Computed values

CoNi2Sn4(001) surface (C2/m, no. 12), 15.0 Å thick film by mBEEF -> work function 4.26 eV
IrN2Sr2(001) surface (I4/mmm, no. 139), 6.2 Å thick film by DFT-r2SCAN -> work function 1.36 eV
Ag2La3Zn(110) surface (P4/mmm, no. 123), 5.3 Å thick film by r2SCAN+SOC -> work function 2.72 eV
Ga2Mg4N(110) surface (I41/amd, no. 141), 7.5 Å thick film by DFT (LDA) -> work function 3.79 eV
CHf4N3(110) surface (P4/mmm, no. 123), 11.3 Å thick film by DFT-HSE06 -> work function 2.18 eV
FeSeO (P21/c), (010) surface, 10.3 Å film by DFT-r2SCAN (remark: doubtful) -> work function 5.23 eV
Al3Pt(110) surface (Pnma, no. 62), 7.6 Å thick film by DFT-PBEsol -> work function 4.26 eV
Hf2NNiZn(100) surface (P4/nmm, no. 129), 8.5 Å thick film by HSE12 -> work function 3.74 eV